Formula	Case	Method	Remark	Al 2p3/2 binding energy (referenced to the vacuum level of the adsorbate-free surface, calibrated to one measured line) [eV]
OCH3-terminated α-cristobalite SiO2(101) (4.9 OCH3/nm²)	Al atom (in AlCl2; bonded to 2 Cl, and to 2 O of the surface) of reacted AlCl3 (split into AlCl2 (on O) and CH3Cl (with CH3 from the slab, with no bond to the surface)), coverage 0.61 per nm²	HSE06 ΔSCF on r2SCAN+rVV10 geometries	its lab check passed, but had no case like this; its calibration, in a metal, may not carry over; other products may be lower	79.76